DFT results

SevenNet-0 (machine-learned potential) gives ordered Sc0.5In0.5N (P4/nmm) a lowest zone-center optical phonon frequency (negative if imaginary) of 107.0 cm^-1.
PBEsol gives AlAcSrO4 (I4mm) a lowest zone-center optical phonon frequency (negative if imaginary) of 110.8 cm^-1, a ⟨ε∞⟩ of 4.221, a direction-averaged n(0) of 2.054 and a Δn (ne − no) of 0.002.
LDA predicts that IrLiTe2 (P-3m1) has a lowest zone-center optical phonon frequency (negative if imaginary) of 150.0 cm^-1.
PBEsol predicts that GaNaO2 (I-42d) has a lowest zone-center optical phonon frequency (negative if imaginary) of 142.0 cm^-1.